Calculated properties

With LAK, we obtain for S1 Se1 Sn2 (R3̄m, #166) (-1.5% biaxial strain in the (11-20) plane, other dimensions held) a calculated band gap of 0.00 eV.
With GFN1-xTB (tight binding), we obtain for As3 In7 P4 (Cm, #8) (+2.4% biaxial strain in the (001) plane, other dimensions held) a strain energy Es of 12.78 meV per atom and an average in-plane stress (σxx + σyy)/2 (tensile > 0) of 2.979 GPa.
Calculations on Ge1 Si2 Sn1 (R3m, #160) (+2.4% uniaxial strain along [1-100], other dimensions held) with DFT (PBEsol) yield a strain energy Es of 5.239 meV per atom and a uniaxial stress (+ tensile, − compressive) of 2.929 GPa.
With DFT (r2SCAN), we obtain for Hf1 O6 Sr2 Ti1 (I4/m, #87) a volume of 12.8 Å^3/atom.